crystal, symmetry, case, method, remark, result
"N dangling bond back-bonded to two Si with F added, near the interface of Si3N4 with the polar faces of Al0.25Ga0.75N", -, 3.3 Å into the a-Si3N4 layer from interface 1 with the (0001) metal face of Al0.25Ga0.75N, HISS, "one site in one model; the defect moves or rebonds away from this site; the site was built around H, so may be tight; a lower structure may be missing; the passivant doesn't stay bonded at the defect; not checked against measurements", "reaction energy ΔE of passivation by atom exchange with F2 molecules, for a Fermi level in the middle of the Al0.25Ga0.75N band gap (ΔE < 0 if exothermic) -1.29 eV; ΔE_r of passivation by HF releasing 1/2 H2 (ΔE_r < 0 exothermic), E_F = midgap of Al0.25Ga0.75N 1.75 eV"
hydroxylated (101) face of α-cristobalite SiO2 with 4.9 OH nm⁻² present as single silanols, -, "band of the bend of OH bonded to Si (mixed with the Si-O stretch of OH bonded to Si; motion of the slab's own bonds; the higher in wavenumber of 2 such; 2 modes per cell) at the reacting site before the step Al-O-H* + HfCl4 → Al-O-HfCl3* + HCl (earlier: AlMe3 monomer binds at O-H and loses Me as CH4, then H2O replaces the grafted group's Me with OH, releasing CH4 (twice)), supercell cross-section 1.6 nm²", rev-vdW-DF2, not checked against measurements, IR band intensity per simulation cell (electric field along the surface normal) 10 km/mol
zirconium(III) nitride (ZrN), Fm-3m, "migration of the S interstitial, lowest-energy state has S occupying a N site with that N displaced, S2 partial pressure 1 bar, assuming dilute solution and no compound", r2SCAN + harmonic transition-state theory, "not checked against measurements; the lowest interstitial has a host atom off its site, which may take a high barrier to reach; in the undisturbed crystal it would dissolve less, bind to vacancies much more strongly and perhaps move faster; the small cell strains the interstitial, raising its energy; the small cell strains the saddle, raising its energy; a lower path may have been missed", common logarithm of the permeability coefficient in atoms per metre per second at 100 °C -89.1; common logarithm of the permeability coefficient in atoms per metre per second at 400 °C -41.7; common logarithm of the permeability coefficient in atoms per metre per second at 800 °C -19.6
polar Pca2₁ HfO2 with cation-site fractions of 3.12% La and 3.12% V, -, "cell and ions relaxed to zero stress, single Hf30LaVO64 SQS cell", DFT (r2SCAN), -, "ε_r^S (static, mean) 24.9; κ along the long axis a (static, fixed strain) 21.1; clamped static relative permittivity along b 27.8; ε_c at fixed strain (static, polar axis) 25.9"
bare w-ZnO(10-10), -, "surface Zn atom (bonded to 2 O, and to Cl of the adsorbate; 0.1 Å above the adsorbate-free surface's top heavy atom) beside the adsorbed product of the step TiCl3* → TiCl2* + Cl* (earlier: TiCl4 dissociates at its bond to Cl), areal coverage of 0.75 per square nanometer", HSE06 ΔSCF on r2SCAN+rVV10 geometries, "its lab check passed, but had no case like this; the product may have lower forms", binding energy offset of the zinc 2p3/2 photoemission peak from the substrate's own peak 1.59 eV
reaction Ru(CH3)Cp(CO)2* → Ru(cyclo[CCHCHCHCH])(CH3)(CO)2* + H* on Ru(0001) precovered with 10.1 O per nm², -, cell cross-section 1.59 nm^2, optB88-vdW//rev-vdW-DF2, the same calculation in rev-vdW-DF2 missed its lab check on clean surfaces' barriers; any barrier to entering the layer is left out, apparent activation energy relative to the gas-phase reactant 0.00 eV
gas-phase ligand-exchange reaction ZrCl4 + In(CH3)3 → Zr(CH3)Cl3 + In(CH3)2Cl, -, -, collision-limit rate theory on PW6B95-D3(BJ)//ωB97X-D3(BJ), "not checked against measurements; no saddle was found, and the real rate may be far lower", "upper limit to log₁₀ k at 100 °C (high-pressure limit, k in cm³ molecule⁻¹ s⁻¹) -12.2; upper limit to log₁₀ k at 200 °C (high-pressure limit, k in cm³ molecule⁻¹ s⁻¹) -11.5; upper limit to log₁₀ k at 300 °C (high-pressure limit, k in cm³ molecule⁻¹ s⁻¹) -11.0; upper limit to log₁₀ k at 400 °C (high-pressure limit, k in cm³ molecule⁻¹ s⁻¹) -10.6"
"diffusion of Mn along the Ru(0001)–TiN(111) coincidence boundary, TiN being Ti-terminated", -, "16:13 surface unit cells, twist angle 13.9°, in-plane strain in TiN of 0.3% and 0.3%", RPBE, the same calculation in r2SCAN missed its lab check; an idealized interface, Mn_Ru–V_Ru pair migration barrier along [2-1-10] 2.26 eV; Mn_Ru–V_Ru pair migration barrier along [01-10] 2.26 eV; E_m^[2-1-10] (Mn interstitial/interstitialcy) 1.39 eV; E_m^[01-10] (Mn interstitial/interstitialcy) 1.39 eV
(110) surface of MgF2, -, "ligand transfer F* + Al(CH3)3 → CH3* + AlF(CH3)2, which hands CH3 to a top Mg atom (originally bonded to 5 F; already with 1 CH3 in place of as many F), 1.58 nm^2 surface supercell", rev-vdW-DF2//r2SCAN+rVV10, not checked against measurements; the product has a lower form, ΔE (separated reactants → separated products) 1.97 eV
non-crystalline In–Ga–Zn oxide with [In]:[Ga]:[Zn] = 3:1:1, -, "O atom (neighbours Ga at 1.87 Å (which has 4 O), In at 2.13 Å (5 O), In at 2.20 Å (4 O); 3.24 Å from the defect) at an O vacancy holding one H (charge 0; as H on metal; the missing O was bonded to 2 In and 1 Zn; nearest metals In at 1.9 Å, Zn at 2.0 Å, In at 2.5 Å, Ga at 3.3 Å and In at 3.5 Å)", HSE06 on r2SCAN geometries, not checked against measurements; a learned potential made the glass; it may ionize in a larger cell; this form is never the stable one in HSE06, oxygen-17 isotropic hyperfine coupling (HFC) -41.6 MHz; oxygen-17 principal hyperfine parameter A of smallest magnitude -32.2 MHz; ¹⁷O hyperfine coupling A_yy (intermediate-magnitude principal value) -32.2 MHz; largest-magnitude principal value of the ¹⁷O hyperfine tensor -60.3 MHz
alpha-Al2O3, R-3c, "C on O's site next to Ga on Al's site, charge -1, spin 1/2, about C1 symmetry", r2SCAN on HSE06 geometries, -, total net spin on aluminum atoms 0.08 electrons; total net spin on carbon atoms 0.74 electrons; total net spin on gallium atoms 0.01 electrons; total net spin on oxygen atoms 0.17 electrons
Hf_Cu substitutional defect in amorphous Cu50Zr50, -, "sample mean, one value per site", DFT (r2SCAN), not checked against measurements; a learned potential made the glass, E_f of the substitutional defect relative to bulk Hf and bulk Cu 1.32 eV
interstitial F atom beneath the tetragonal MoSi2(112) surface with Si termination, -, "F adlayer at 9.7 at./nm² (8 at./cell), most weakly held atom buried at its energetically preferred site 2.15–4.3 Å down, rest of the layer still on the surface", rev-vdW-DF2, "this method missed its lab check on pure metals; a whole plane shifted sideways, so it may depend on the slab's size", relative energy (on-surface fluorine taken as zero) 5.78 eV
"aqueous conversion of [Bi(C2H7NO)(OH)(H2O)3]²⁺ (pentagonal pyramidal, singlet, ligand bound by 1 alcohol OH and 1 amine N, protonated at coordinated alcohol O) to [Bi(C2H6NO)(H2O)5]²⁺ (pentagonal bipyramidal, singlet, ligand bound by 1 alcohol O and 1 amine N)", -, "balanced by liquid water; ligand, in any protonation state: ethanolamine", PBE0-D3(BJ)/SMD//B3LYP-D4 with no outer waters, not checked against measurements, change in standard Gibbs free energy at 25 °C 7.2 kJ mol⁻¹
amorphous gallium zinc oxide with an atomic Ga:Zn ratio of 1:5, -, "Ga atom (bonded to 4 O at 1.82 to 1.88 Å), defect-free, melt-quenched sample 5", HSE06 on r2SCAN geometries, such values missed their lab check; a learned potential made the glass, gallium-71 quadrupolar coupling C_Q 11.6 MHz
bulk diffusion of Mn in Rh, -, -, DFT (PBEsol), the same calculation in r2SCAN missed its lab check, energy barrier for migration of the pair formed by Mn on a Rh site and a Rh vacancy 1.88 eV
solid InF3, R-3c, etch reaction InF3(s) + 2 CH3CN(g) → InF3(CH3CN)2(g), HSE06-D3(BJ)//r2SCAN+rVV10, only r2SCAN+rVV10 has a lab check's verdict, net reaction energy per atom removed 1.61 eV
Sc(Me-amd)3 adsorbed on Sc/Si-terminated ScSi(010) (axes c < a < b), -, "Me-amd: N,N'-dimethylacetamidinate", rev-vdW-DF2, -, ΔZPE_ads 0.08 eV; adsorbate net charge from Bader charge analysis -0.69 e; Δφ on adsorption at 1.6 nm² per adsorbate -0.87 eV; highest adsorbate normal-mode frequency (harmonic approximation) 3070 cm^-1
interstitially incorporated C close to where the SiO2 film meets the 4H-SiC(11-20) substrate, -, "0.7 Å into the amorphous SiO2 from interface 2, bonded to 1 C + 1 O at charge +2, bonded to 1 C + 1 O + 1 Si at charge -2", hybrid DFT (HSE06), one site in one model, "total spin moment in charge state -2 0.00 μ_B; shortest bond distance from the C atom, to a neighbouring O, charge state -2 1.389 Å; IAO charge of the C atom, charge state -2 -0.37 e"
amorphous gallium zinc oxide with an atomic Ga:Zn ratio of 2:1, -, "O atom (bonded to 2 Ga and 1 Zn; 2.77 Å from the defect) at interstitial H (charge +1; as a hydroxyl; nearest metals Zn at 2.3 Å, Ga at 2.4 Å, Ga at 2.9 Å, Zn at 3.0 Å and Ga at 3.1 Å)", HSE06 on r2SCAN geometries, such values missed their lab check; a learned potential made the glass; includes a lasting rearrangement of the glass, nuclear quadrupole coupling constant C_Q of ¹⁷O 5.19 MHz
third saddle point along the reaction coordinate for Si–O cleavage by HF2⁻ in water (SiO2 modeled as a SiF3-OSiH3 cluster), -, "6 further explicit waters, etchant at 1 mol/L, associative path; at this point: H transfer", ωB97M-V/SMD//B3LYP-D4, -, Wiberg bond index (WBI) for the Si-O bond to the departing group 0.43; central Si atomic charge (IAO) 2.00 e; leaving O atom charge (IAO) -0.89 e
decomposition of surface-bound SiCl4 to surface-bound SiCl3 and Cl on Si-terminated NiSi2(111) bearing an Cl precoverage of 5.2 per nm², -, cell cross-section 1.15 nm^2, optB88-vdW//rev-vdW-DF2, the same calculation in rev-vdW-DF2 missed its lab check on clean surfaces' barriers; it binds differently on the clean surface, "change in transition-state energy from the clean surface, with both energies relative to the gas 0.52 eV"
"elementary step NH3* → NH2* + H* on RuSi(110) (CsCl structure, Ru/Si termination) precovered with 6.2 N nm⁻²", -, cell cross-section 0.97 nm^2, RPBE//rev-vdW-DF2, not checked against measurements; the surface itself rearranges; an adsorbed state may be short-lived, reaction energy for separately adsorbed reactants and products 0.73 eV
non-crystalline In–Ga–Zn oxide with [In]:[Ga]:[Zn] = 2:1:3, -, "O atom (bonded to 1 In, 1 Ga and 2 Zn; 2.69 Å from the defect) at an O vacancy holding two H (charge 0; as two H on metals; the missing O was bonded to 3 In and 1 Zn; nearest metals In at 2.0 Å, Zn at 2.3 Å, In at 2.5 Å, In at 2.5 Å and Zn at 2.6 Å)", DFT (r2SCAN), not checked against measurements; a learned potential made the glass; with the core hole its sign may differ, initial-state contribution to the O 1s binding energy shift from the average over O atoms in the defect-free film 0.60 eV; initial-state O 1s core-level binding energy shift relative to the same atom in the defect-free structure 0.16 eV
Pt, Fm-3m, "free-standing 0.68 nm thick (111) film, 3 atomic layers, with 7.5 Cl atoms/nm² adsorbed in an ordered layer on the top face, 300 K, current along [10-1]", RPBE on rescaled PBEsol geometries, not checked against measurements; the adsorbed atoms are so close that they probably repel and overlap, ballistic electrical conductance per unit transverse length 12.5 G₀/nm; specific ballistic conductance G_b/A 1.40 ×10¹⁵ S/m²; ballistic G/A as a fraction of the bulk value 0.696; fraction of bulk conductivity at the same constant scattering time 0.554; ballistic conductance normalized to the clean-film value in the same crystallographic direction 0.773
amorphous gallium zinc oxide with an atomic Ga:Zn ratio of 1:1, -, "H atom (neighbours Ga at 1.54 Å (which has 3 O); nearest O at 2.87 and 2.88 Å) at an O vacancy holding two H (charge 0; as two H on metals; the missing O was bonded to 2 Ga and 1 Zn; nearest metals Ga at 1.7 Å, Ga at 2.9 Å, Ga at 3.1 Å, Zn at 3.6 Å and Ga at 3.7 Å)", HSE06 on r2SCAN geometries, "such values missed their lab check, which had only other elements; a learned potential made the glass; includes a lasting rearrangement of the glass", C_Q (e²qQ/h) of ²H 0.081 MHz; asymmetry parameter η of the electric field gradient tensor 0.04
amorphous indium zinc oxide with an atomic In:Zn ratio of 2:1, -, "In atom (bonded to 6 O; 3.78 Å from the defect) at interstitial H (charge -1; as a hydroxyl; nearest metals Zn at 2.4 Å, Zn at 2.5 Å, In at 2.7 Å, In at 2.8 Å and In at 3.0 Å)", HSE06 on r2SCAN geometries, "such values missed their lab check, which had only other elements; a learned potential made the glass; metals trap two of the electrons, and in HSE06 such forms are almost never as stable as charge +1; includes a lasting rearrangement of the glass", C_Q(¹¹⁵In) -269 MHz
AlH2(CH3) adsorbed on the Al-terminated Ni2Al3(10-11) surface, -, -, r2SCAN+rVV10//rev-vdW-DF2, the same calculation in rev-vdW-DF2 missed its lab check on binding energies, Gibbs adsorption energy within the harmonic approximation at 200 °C and 10 Pa -1.32 eV; Gibbs adsorption energy within the harmonic approximation at 300 °C and 10 Pa -1.07 eV; Gibbs adsorption energy within the harmonic approximation at 400 °C and 10 Pa -0.81 eV
diffusion of the interstitial N along the coincidence interface of RhAl(110) with O-terminated α-quartz SiO2(0001), -, "10:6 surface unit cells, twist angle 0°, in-plane strain in SiO2 of 0.9% and -1.1%", DFT (PBEsol), "the same calculation in r2SCAN missed its lab check; an idealized interface; metastable, as the host can rebuild around the defect", "migration energy along [001] 2.39 eV; migration energy along [1-10] 2.28 eV; lowest activation energy for migration along the boundary minus that in the bulk 2.16 eV; migration barrier in the easiest direction minus the bulk's, plus the segregation energy -1.10 eV"
zinc-blende gallium monoarsenide, -, "Cl at the As position, total spin moment of 0 μB in the +2 charge state and 1 μB in the +1 charge state", DFT (r2SCAN), "one charge is never the lowest (negative U); one charge would lose its carrier to a band; from an extrapolated curve; such barriers missed their lab check, and real ones can be far lower", "hole capture barrier E_b (classical, CCD, initial charge state q = +1) 0.15 eV"
gas-phase dissociative electron attachment e⁻ + HfCl3(OEt) → HfCl3⁻ + OEt, -, -, CCSD(T)//ωB97X-D3(BJ), not checked against measurements; a structure keeps a stray imaginary mode, thermochemical onset at 0 K 4.02 eV
a single Sb adatom on monolayer 1T-PtSe2, -, -, r2SCAN+rVV10, this method missed its lab check on barriers; may depend on the cell and k-mesh, adatom migration barrier for hopping in the most favorable direction 0.747 eV